First-principles data

B2GP-PLYP-D3(BJ)//ωB97X-D3(BJ) gives the gas-phase dissociative electron attachment e⁻ + SbMe2(OiPr) → SbMe(OiPr)⁻ + CH3 (remark: not checked against measurements) a thermochemical onset at 0 K of 1.48 eV.

PBE0-D3(BJ)//ωB97X-D3(BJ) predicts that the gas-phase dissociative electron attachment e⁻ + Zr(NHtBu)(OMe)3 → Zr(NHtBu)(OMe)2 + OCH3⁻ (remark: not checked against measurements) has a thermochemical onset at 0 K of 3.28 eV.

CCSD(T)//ωB97X-D3(BJ) predicts that the gas-phase dissociative ionization e⁻ + TiCp(OMe) → Ti(OMe)⁺ + Cp + 2 e⁻ (remark: not checked against measurements) has a thermochemical onset at 0 K of 10.90 eV.

r2SCAN-D4//ωB97X-D3(BJ) predicts that the reaction BH₂(NiPr₂)(g) + e⁻ → BH₂(g) + NiPr₂⁻(g) (remark: not checked against measurements) has a thermochemical onset at 0 K of 4.57 eV.

PBE0-D3(BJ)//ωB97X-D3(BJ) predicts that the gas-phase dissociative electron attachment e⁻ + Pt(CO)3(NMe3) → Pt(CO)3⁻ + NMe3 (remark: not checked against measurements) has a thermochemical onset at 0 K of -1.01 eV.

ωB97M-V//ωB97X-D3(BJ) predicts that the gas-phase dissociative ionization e⁻ + ScCp2(SiH3) → ScCp2⁺ + SiH3 + 2 e⁻ (remark: not checked against measurements) has a thermochemical onset at 0 K of 7.65 eV.

B2GP-PLYP-D3(BJ)//ωB97X-D3(BJ) predicts that the gas-phase loss of neutral oxolane from NbF₅(thf) on electron-impact ionization, giving NbF₅⁺ and 2 outgoing electrons (thf: tetrahydrofuran) (remark: not checked against measurements) has a thermochemical onset at 0 K of 14.48 eV.

B2GP-PLYP-D3(BJ)//ωB97X-D3(BJ) gives the gas-phase ion-pair formation e⁻ + SbMe2(OSiMe3) → SbMe(OSiMe3)⁺ + CH3⁻ + e⁻ (remark: not checked against measurements) a thermochemical onset at 0 K of 9.53 eV.

ωB97M-V//ωB97X-D3(BJ) predicts that the gas-phase dissociative ionization e⁻ + SbMe2(NHtBu) → SbMe2 + NHtBu⁺ (rearranged) + 2 e⁻ (remark: not checked against measurements) has a thermochemical onset at 0 K of 7.45 eV.

ωB97M-V//ωB97X-D3(BJ) gives the gas-phase ion-pair formation e⁻ + ScH(OiPr)2 → Sc(OiPr)2⁺ + H⁻ + e⁻ (remark: not checked against measurements) a thermochemical onset at 0 K of 7.88 eV.

B2GP-PLYP-D3(BJ)//ωB97X-D3(BJ) gives the gas-phase ion-pair formation e⁻ + Si(OMe)3(acac) → Si(OMe)3⁺ + acac⁻ + e⁻ (acac: acetylacetonato) (remark: not checked against measurements) a thermochemical onset at 0 K of 7.61 eV.

r2SCAN-D4//ωB97X-D3(BJ) predicts that the gas-phase dissociative electron attachment e⁻ + MgCp(SiMe3) → MgCp + SiMe3⁻ (remark: not checked against measurements) has a thermochemical onset at 0 K of 1.54 eV.